Within r2SCAN + T-matrix and Boltzmann transport, Mo on Zn's site in wurtzite ZnO (space group P63mc) (charge +2, 2 unpaired electrons, no free-carrier scattering, 1e20 defects/cm³) (remark: this method missed its lab check on dopants that give free carriers; the defect's scattering is probably a little low; leaves out scattering by the defect's spin or reorientation; rough, as an atom is too loosely held to be harmonic; its structure depends on the supercell's size) is found to have a mean phonon-defect scattering rate τ⁻¹ at 1.5 THz from the force-constant perturbation VK alone of 91 ns⁻¹, a mean phonon-defect scattering rate τ⁻¹ at 2 THz from the force-constant perturbation VK alone of 27 ns⁻¹, a mean phonon-defect scattering rate τ⁻¹ at 3 THz from the force-constant perturbation VK alone of 60 ns⁻¹ and a mean phonon-defect scattering rate τ⁻¹ at 4 THz from the force-constant perturbation VK alone of 65 ns⁻¹.

The Nb_Ga defect in α-gallium(III) nitride (charge state +1, 1 unpaired electron, free-carrier scattering neglected, defect concentration 1 × 10²⁰ cm⁻³) was studied in PBEsol (partly with r2SCAN force constants) + T-matrix and Boltzmann transport (remark: the same calculation in r2SCAN missed its lab check on dopants that give free carriers; the defect's scattering is probably a little low; leaves out scattering by the defect's spin or reorientation; from a small supercell, whose images affect the defect strongly; sensitive to a small gap between the defect's levels), where its mean phonon-defect scattering rate τ⁻¹ at 1 THz from the force-constant perturbation VK alone equals 0.26 ns⁻¹, its mean phonon-defect scattering rate τ⁻¹ at 1.5 THz from the force-constant perturbation VK alone equals 1.7 ns⁻¹, its mean phonon-defect scattering rate τ⁻¹ at 2 THz from the force-constant perturbation VK alone equals 9.9 ns⁻¹, its mean phonon-defect scattering rate τ⁻¹ at 3 THz from the force-constant perturbation VK alone equals 85 ns⁻¹, its mean phonon-defect scattering rate τ⁻¹ at 4 THz from the force-constant perturbation VK alone equals 49 ns⁻¹ and its mean phonon-defect scattering rate τ⁻¹ at 6 THz from the force-constant perturbation VK alone equals 34 ns⁻¹.